compound; space group; system; theory; remark; result
orthorhombic RuCo2GeSi2; Amm2, orthorhombic; +2% uniaxial strain along [001], other dimensions held; GGA-PBEsol; -; "average nearest-neighbor distance 2.462 angstrom; min. Si–1NN distance 2.435 angstrom; d_max from Si to its first coordination shell 2.906 angstrom"
rhombohedral intermetallic Mg2LaAu2Ga2; R-3m, rhombohedral; on the lattice of Mg2HfAu2Ga2; r²SCAN; -; "average nearest-neighbor distance 2.652 angstrom; avg. NN distance at the La site (14 neighbors) 3.204 angstrom"
Al3P2Sb; Immm; on the lattice of Al3As2Sb; r²SCAN; -; "average nearest-neighbor distance 2.541 angstrom; avg. NN distance at the P site (6 neighbors) 2.635 angstrom"
La2ScTe; Cmme; on the lattice of La2BiTe; r²SCAN; -; "average nearest-neighbor distance 3.163 angstrom; avg. NN distance at the Sc site (6 neighbors) 3.352 angstrom"
orthorhombic intermetallic Pd5AuBi4; Immm, orthorhombic; on the lattice of Pd5AuSn4; r²SCAN; -; "average nearest-neighbor distance 2.726 angstrom; average first-shell bond length around the Bi site 2.774 angstrom"
monoclinic intermetallic VNi2Pb; P21/m, monoclinic; on the lattice of VNi2Ge; r²SCAN; -; "average nearest-neighbor distance 2.320 angstrom; avg. NN distance at the Pb site (11 neighbors) 2.600 angstrom"
hexagonal intermetallic RuAl3; P63/mmc, hexagonal; +2% biaxial strain in the (11-20) plane, other dimensions held; r²SCAN; -; "average nearest-neighbor distance 2.558 angstrom; min. Ru–1NN distance 2.448 angstrom; d_max from Ru to its first coordination shell 2.853 angstrom"
Pb6CdSnSe8; P2/m; on the lattice of Pb6CdSnS8; r²SCAN; -; "average nearest-neighbor distance 2.896 angstrom; avg. NN distance at the Se site (6 neighbors) 2.949 angstrom"
orthorhombic In2Al2NAs3; Amm2, orthorhombic; +6.75% shear strain between [100] and [001]; r²SCAN; -; "average nearest-neighbor distance 2.247 angstrom; min. As–1NN distance 2.427 angstrom; d_max from As to its first coordination shell 2.665 angstrom"
orthorhombic intermetallic Co7Pt; Fmm2, orthorhombic; on the lattice of Ru7Pt; GGA-PBEsol; -; "average nearest-neighbor distance 2.630 angstrom; avg. NN distance at the Co site (12 neighbors) 2.672 angstrom"
orthorhombic gallium vanadium oxide GaVO4; Cmmm, orthorhombic; on the lattice of GaTaO4; HSE; -; "average nearest-neighbor distance 1.928 angstrom; avg. NN distance at the V site (6 neighbors) 1.918 angstrom"
orthorhombic intermetallic CrCo3; Pmmn, orthorhombic; on the lattice of CrRu3; GGA-PBEsol; doubtful; "average nearest-neighbor distance 2.585 angstrom; avg. NN distance at the Co site (12 neighbors) 2.628 angstrom"
rhombohedral In4Al3N2P5; R3m, rhombohedral; on the lattice of In4Al3N2As5; r²SCAN; -; "average nearest-neighbor distance 2.346 angstrom; avg. NN distance at the P site (4 neighbors) 2.497 angstrom"
15R-ZnS; -; +1.5% shear strain between [1-100] and [11-20]; r²SCAN; -; "average nearest-neighbor distance 2.332 angstrom; min. Zn–1NN distance 2.330 angstrom; d_max from Zn to its first coordination shell 2.337 angstrom"
rhombohedral intermetallic V6W; R-3, rhombohedral; on the lattice of Ta6W; r²SCAN; -; "average nearest-neighbor distance 2.763 angstrom; avg. NN distance at the V site (14 neighbors) 3.045 angstrom"
monoclinic Au3Bi3Te5Se; Cm, monoclinic; on the lattice of In3Bi3Te5Se; r²SCAN; -; "average nearest-neighbor distance 2.764 angstrom; avg. NN distance at the Au site (6 neighbors) 3.130 angstrom"
rhombohedral barium aluminum zirconium oxide BaAl2ZrO6; R32, rhombohedral; on the lattice of BaAl2TiO6; HSE; -; "average nearest-neighbor distance 1.984 angstrom; avg. NN distance at the Zr site (3 neighbors) 2.041 angstrom"
tetragonal nickel cobalt silicide Ni6CoSi7; P4/mmm, tetragonal; -1.5% biaxial strain in the (100) plane, other dimensions held; r²SCAN; -; "average nearest-neighbor distance 2.379 angstrom; min. Ni–1NN distance 2.371 angstrom; d_max from Ni to its first coordination shell 2.414 angstrom"
monoclinic intermetallic LaRuAl; C2/m, monoclinic; -; r²SCAN; doubtful: two programs disagree under PBEsol; average nearest-neighbor distance 2.515 angstrom
tetragonal calcium manganese ruthenium silicide CaMnRuSi2; I-4m2, tetragonal; spins up-up-down; GGA-PBEsol; -; average nearest-neighbor distance 2.512 angstrom
triclinic BeAu2SiTeSe3; P1, triclinic; on the lattice of BeAg2SiTeSe3; GGA-PBEsol; -; "average nearest-neighbor distance 2.356 angstrom; avg. NN distance at the Au site (4 neighbors) 2.691 angstrom"
trigonal mercury oxide HgO; P3221, trigonal; +2% uniaxial strain along [11-20], other dimensions held; HSE06+D3; -; "average nearest-neighbor distance 2.029 angstrom; min. O–1NN distance 2.029 angstrom; d_max from O to its first coordination shell 2.029 angstrom"
tetragonal beryllium manganese oxide BeMnO2; I-42d, tetragonal; on the lattice of BeCdO2; HSE; -; "average nearest-neighbor distance 1.821 angstrom; avg. NN distance at the Mn site (4 neighbors) 2.131 angstrom"
Ge2SeTe; -; free-standing 2D crystal, +3% uniaxial strain along a shortest lattice vector, other dimensions held; GGA-PBEsol; -; "average nearest-neighbor distance 2.598 angstrom; thickness d from the bottommost to the topmost atom 2.808 angstrom; min. Te–1NN distance 2.709 angstrom; d_max from Te to its first coordination shell 2.854 angstrom"
C12H16CdN2S8; C2/m; +1.6% biaxial strain in the (010) plane, other dimensions held; r2SCAN+D3(BJ); -; "average nearest-neighbor distance 1.313 angstrom; min. N–1NN distance 1.334 angstrom; d_max from N to its first coordination shell 1.341 angstrom"
monoclinic vanadium platinum selenide VPtSe4; C2/m, monoclinic; on the lattice of MnPtSe4; r2SCAN+rVV10; -; "average nearest-neighbor distance 2.522 angstrom; avg. NN distance at the V site (6 neighbors) 2.532 angstrom"
trigonal Ga3B3As4Bi2; P3m1, trigonal; on the lattice of Ga3B3As4Sb2; r²SCAN; -; "average nearest-neighbor distance 2.243 angstrom; average first-shell bond length around the Bi site 2.347 angstrom"
Ge2BiSbSe6; Cm; on the lattice of Ge2BiSbTe6; GGA-PBEsol; -; "average nearest-neighbor distance 2.565 angstrom; average first-shell bond length around the Se site 3.003 angstrom"
tetragonal intermetallic Co4Zn; I4/m, tetragonal; spins 120° spiral; GGA-PBEsol; -; average nearest-neighbor distance 2.428 angstrom
orthorhombic lead vanadium germanide PbV5Ge6; C222, orthorhombic; on the lattice of PbSi5Ge6; r²SCAN; -; "average nearest-neighbor distance 2.639 angstrom; avg. NN distance at the V site (4 neighbors) 2.678 angstrom"
Pb4SSe2Te; I-42m; on the lattice of Hg4SSe2Te; r²SCAN; -; "average nearest-neighbor distance 2.635 angstrom; avg. NN distance at the Pb site (4 neighbors) 2.699 angstrom"
trigonal Cd2SnSSe2; P-3m1, trigonal; on the lattice of Pb2SnSSe2; r²SCAN; -; "average nearest-neighbor distance 2.999 angstrom; avg. NN distance at the Cd site (6 neighbors) 2.976 angstrom"